Calculated properties

[r²SCAN] Mn2Fe5Co (P3m1): formation enthalpy = 0.56 eV/atom
[BEEF-vdW] Y3ZnN (Cmcm) (remark: doubtful: it includes the strain energy of another functional's geometry): formation enthalpy = -0.80 eV/atom
[MS0] Fr2ScInCl6 (Fm-3m) (remark: doubtful: it includes the strain energy of another functional's geometry): formation enthalpy = -1.99 eV/atom
[SG4] Zr2IrZn (P2_1/m) (remark: doubtful: it includes the strain energy of another functional's geometry): formation enthalpy = -0.60 eV/atom
[MACE-MPA-0 (machine-learned potential)] Rh2NiGa3 (P4/mmm): formation enthalpy = -0.58 eV/atom
[mBEEF] Pd2Sn (Pnma) (remark: doubtful: it includes the strain energy of another functional's geometry): formation enthalpy = -0.62 eV/atom
[PET-MAD-S 1.6 (machine-learned potential)] Pd5Ag2Au2Sn3 (Imm2): formation enthalpy = -0.29 eV/atom
[PBEsol] HfZr2Cu (P4/mmm): formation enthalpy = -0.10 eV/atom
[HSE06+D3(BJ)] Zr2NbSe6 (C2/m) (remark: doubtful: it includes the strain energy of another functional's geometry): formation enthalpy = -1.26 eV/atom
[r²SCAN] Co2CuAg3Al4 (Amm2): formation enthalpy = 0.16 eV/atom
[PET-MAD-S 1.6 (machine-learned potential)] In3AsS2 (Immm): formation enthalpy = -0.50 eV/atom
[PBEsol] CaLaZnIn (F-43m): formation enthalpy = -0.40 eV/atom
[r²SCAN] BaSrPt2Al3 (Cm): formation enthalpy = -0.85 eV/atom
[r²SCAN+D3(BJ)-ATM] In2Te5 (C2/m), two-dimensional (2D) nanosheet, layer number N = 1: formation enthalpy = -0.23 eV/atom
[PET-MAD-S 1.6+D3(BJ) (machine-learned potential)] YPSe4 (P-1), sheet, 1 layer: formation enthalpy = -0.95 eV/atom
[r²SCAN] CuAg3Zn2Si2Te8 (C2) (remark: doubtful: it includes the strain energy of another functional's geometry): formation enthalpy = -0.20 eV/atom
[BEEF-vdW] Rb2ZnAsH (P2_1/m) (remark: doubtful: it includes the strain energy of another functional's geometry): formation enthalpy = -0.36 eV/atom
[r²SCAN] Cu2Ag7 (P-31m): formation enthalpy = 0.08 eV/atom
[HSE06] TaNbC (P3m1) (remark: doubtful: it includes the strain energy of another functional's geometry): formation enthalpy = -0.73 eV/atom
[r²SCAN+SOC] HfPdCuGa (F-43m): formation enthalpy = -0.52 eV/atom
[HSE06] YMo4Cu3O12 (Im-3): formation enthalpy = -1.61 eV/atom
[PET-MAD-S 1.6+D3(BJ) (machine-learned potential)] HfSTe (P2/m): formation enthalpy = -1.44 eV/atom
[PBEsol] Mg3In2Ga (Cmmm): formation enthalpy = -0.12 eV/atom
[r²SCAN+D3(BJ)] Hf4ZrSe8Te2 (Cm), two-dimensional (2D) nanosheet, layer number N = 1: formation enthalpy = -1.35 eV/atom